Simulation summary

compound, symmetry, method, volume [Å³/atom]
BaSrSiO4, "Pnma, no. 62", DFT-HSE06, 17.4